Formula  System  Theory  Remark  log10 of the net rate per site in s⁻¹ at 150 °C, ignoring competing reactions  log10 of the net rate per site in s⁻¹ at 250 °C, ignoring competing reactions  log10 of the net rate per site in s⁻¹ at 350 °C, ignoring competing reactions
amorphous HfO2 with 6.7 OH per 100 Å² of surface  reaction O-H* + Hf(NEtMe)4 → O-Hf(NEtMe)3* + HNEtMe (Hf(NEtMe)4 = tetrakis(ethylmethylamido)hafnium) at a full inhibitor layer of ethanol (bound by EtOH + OH* → C2H5O* + H2O; 5.9 per nm²), 1.19 nm² periodic slab, gas held at 10 Pa  transition-state theory on HSE06-D3(BJ)//r2SCAN+rVV10  not checked against measurements; a lower path may exist; crowded by its periodic images; from a constrained structure, not a true saddle; one patch of a glass that a learned potential made; the final products' energy is unknown; with estimated vibrations  -61.6  -51.2  -44.1